DFT results

Q: What does r²SCAN give for Na2Zn(SeO4)2·2H2O in P-1?
A: The highest phonon frequency is 3443 cm-1, the highest longitudinal phonon frequency at gamma is 3443 cm-1, the mean phonon frequency is 648 cm-1, the Debye temperature of the mean phonon frequency is 1244 K, the widest phonon gap is 1529 cm-1 and the zero point energy is 120.6 meV/atom.

Q: What does r2SCAN+U give for Mo₂O₆W in P4₂/mnm, No. 136?
A: The mean phonon frequency (W) is 188 cm-1, the mean phonon frequency (Mo) is 225 cm-1 and the mean phonon frequency (O) is 460 cm-1.

Q: What does r²SCAN give for InO₆Y₃ in Cmc2₁, No. 36 (remark: signs depend on the cell's orientation)?
A: The piezoelectric stress coefficient (e15) is 0.24 C/m², the piezoelectric stress coefficient (e24) is 0.57 C/m², the piezoelectric stress coefficient (e31) is -0.23 C/m², the piezoelectric stress coefficient (e32) is 1.27 C/m² and the piezoelectric stress coefficient (e33) is 0.37 C/m².

Q: What does r2SCAN+SOC give for electrons in KCuThS3 in Cmcm?
A: The Seebeck coefficient at 600 K (doping 1e+18 per cm³) is -601 μV/K, the Seebeck coefficient at 600 K (doping 1e+19 per cm³) is -404 μV/K, the Seebeck coefficient at 600 K (doping 1e+20 per cm³) is -214 μV/K and the Seebeck coefficient at 600 K (doping 1e+21 per cm³) is -69 μV/K.